Pd5Zn2Sb (Fmm2) by r²SCAN -> electrons per atom (filled shells, Pd 4d) 9.4, band centre from the Fermi level (filled shells, Pd 4d) -3.12 eV, electrons per atom (filled shells, Zn 3d) 10, band centre from the Fermi level (filled shells, Zn 3d) -7.48 eV, electrons per atom (filled shells, Sb 5s) 1.6, band centre from the Fermi level (filled shells, Sb 5s) -10.48 eV
Ca3Ga2Sn2 (Immm) by r²SCAN -> electrons per atom (filled shells, Sn 5p) 3.6, band centre from the Fermi level (filled shells, Sn 5p) -2.19 eV